Calculated properties

Ge3Ir2Te3 (No. 148) | r2SCAN | volume 22.9 Å³/atom
In8Pb2Sn (P-3m1) | r2SCAN | calculated band gap 0.00 eV
(110)-oriented Li2Ti3Pd2CuIn3 surface (No. 119) | r2SCAN (remark: may be polar) | surface energy 1.66 J/m2
(001)-oriented NaGeTe2 surface (No. 10) | r2SCAN | work function 3.41 eV
LaScPd2BiSb (No. 115), temperature: 300, bands: hse06 | Boltzmann transport with scattering in proportion to the density of states (r²SCAN's bands fitted to HSE06's, with spin-orbit coupling) | Seebeck coefficient without doping at 300 K, with scattering in proportion to the density of states 235 μV/K
Sr3PbS4 (No. 139) | r²SCAN+rVV10 | shear modulus 34 GPa | Young's modulus 84 GPa
SiP (P-62c), carriers: electrons | HSE06 | electron mass in HSE06, in the lightest direction 0.28 mₑ | electron mass in HSE06, in the heaviest direction 19.25 mₑ | assured density-of-states mass of the electrons in HSE06 3.07 mₑ | complexity factor of the electrons in HSE06 20.1 | assured complexity factor of the electrons in HSE06 20.1 | least vertical distance from the electrons' band to the next, near its edge, in HSE06 0.00 eV
Al32O47 (No. 3), wavelength: 193, thickness: 2000, diameter: 50, bias: 3, gap: HSE06, bands: semilocal | a photodiode's simulation (drift-diffusion, with HSE06's gap and AMSET on r²SCAN's bands) | photodiode bandwidth 3.54 GHz | quantum efficiency at 193 nm 100 % | bandwidth-efficiency product 3.54 GHz | saturation current density 256.5 A/cm²
AgGaTe2 (Pna21) | HSE06 | calculated band gap 1.29 eV [lab value: AgGaTe2 (chalcopyrite, I-42d): band gap = 1.32 eV (298 K, direct)]
Ge3As2Te6 (No. 12) | rev-vdW-DF2 | formation energy -0.05 eV/atom
CuPdO2 (No. 47), temperature: 300 | Boltzmann equation in PET-MAD, on a structure that the potential relaxed and DFT didn't | mean lattice thermal conductivity at 300 K by the Boltzmann equation in a learned potential 41.34 W/(m K) | lattice thermal conductivity in its best direction at 300 K by the Boltzmann equation in a learned potential 58.06 W/(m K) | lattice thermal conductivity in its worst direction at 300 K by the Boltzmann equation in a learned potential 31.48 W/(m K) | ratio of the best direction's lattice thermal conductivity to the worst's at 300 K by the Boltzmann equation in a learned potential 1.84 | mean lattice thermal conductivity with one isotope of each element at 300 K by the Boltzmann equation in a learned potential 43.91 W/(m K) | mean width of the phonons, as a share of their frequency, at 300 K by the Boltzmann equation in a learned potential 0.86 %
LuZr2Ti3CuTe2 (Amm2) | r²SCAN+rVV10 | bulk modulus 91 GPa
Nb4As3Se (No. 187) | PBEsol | density 8.17 g/cm³ | energy above competing phases 26 meV/atom | states at Fermi level 0.40 per eV per atom
LaSmZr2O7 (No. 74) | r2SCAN | density 6.30 g/cm³ | energy above competing phases 2 meV/atom [lab value: (Sm0.5La0.5)2Zr2O7 (alloy, pyrochlore, Fd-3m): density = 6.3699 g/cm³ (ceramic, theoretical density from XRD cell, X-ray lattice parameter)]
cadmium telluride (CdTe) (No. 205), element: Te | r²SCAN+rVV10, harmonic | root-mean-square displacement of Te along one axis at 298 K by r2SCAN with dispersion forces 0.124 Å
KInSnP2 (R3m) | r2SCAN | density 3.89 g/cm³ | energy above competing phases 38 meV/atom | cohesive energy 3.04 eV/atom
Y4BS3 (No. 221) | r2SCAN | calculated band gap 0.00 eV
(001)-oriented TiV2B2N surface (No. 59) | r2SCAN | surface energy 1.42 J/m2
(041)-oriented WTe5 surface (No. 63) | r²SCAN+rVV10 | work function 4.39 eV
lithium cyanamide (Li2CN2) (No. 139) | r2SCAN | density 1.54 g/cm³ | energy above competing phases -366 meV/atom | cohesive energy 4.83 eV/atom [lab value: density = 1.51 g/cm³ (tetragonal)]
tetrapalladium sulfide (Pd4S) (No. 114) | r2SCAN | width of the hyperbolic range of photon energy 0.00 eV | chroma C* 5 | lightness L* 73 | redness a* 5 | yellowness b* 0.0 | least plasma energy over polarisations 2.08 eV
Ba2AuAs (No. 225) | r²SCAN+rVV10 | shear modulus 24 GPa | Young's modulus 61 GPa
HfMoC2 (No. 123) | r2SCAN | formation energy -0.44 eV/atom
TiFeCoAl (F-43m) | r2SCAN | shear modulus 149 GPa | Young's modulus 361 GPa
titanium nitride fluoride (TiNF) (No. 129), wavelength: 850, thickness: 1500, diameter: 30, bias: 3, gap: HSE06, bands: hse06 | a photodiode's simulation (drift-diffusion, with HSE06's gap and carriers and r²SCAN+rVV10's spectrum) | quantum efficiency at 850 nm 0.00 %
KNaTaWO6 (P4bm) | r2SCAN | resistivity at 300 K 19.5 μΩ cm
Fe5Al3 (No. 229) | r2SCAN | formation energy -0.13 eV/atom
Ag5Br2Cl4 (No. 166) | rev-vdW-DF2 | density 5.12 g/cm³ | energy above competing phases 32 meV/atom | states at Fermi level 0.88 per eV per atom
ordered Sr0.5Ca0.5Ge0.5Si3.5Ta2O14 (No. 1) | r2SCAN | magnetic moment 0.00 μB/atom
BaCuO2(O2) (No. 2) | r²SCAN+U | density 4.89 g/cm³ | energy above competing phases 54 meV/atom
molybdenum dioxide (MoO2) (No. 194), (0001) surface | r²SCAN+D4 | surface energy 0.18 J/m2
DyZrSb (No. 139) | r2SCAN | volume 25.2 Å³/atom